First-principles data

gadolinium magnesium germanide (Gd2MgGe2) [P4/mbm, No. 127] by r²SCAN -> average QTAIM atomic volume of Gd 20.2 Å3, average QTAIM atomic volume of Mg 12.5 Å3, average QTAIM atomic volume of Ge 30.9 Å3
potassium copper cadmium fluoride (K2Cu3CdF12) [R-3m, No. 166] by r²SCAN -> occupation n_2p per F atom 5.7, F 2p-band center vs. EF (occupied states) -3.86 eV
La2O2Te (lanthanum oxytelluride) [I4/mmm, No. 139] by r²SCAN -> in-plane (ab) hole effective mass 0.42 m_0, m*h,∥c 2.4 m_0
Rb2Zn2Te3 [C2/m] by r2SCAN+rVV10 -> calculated direct band gap with SOC 0.78 eV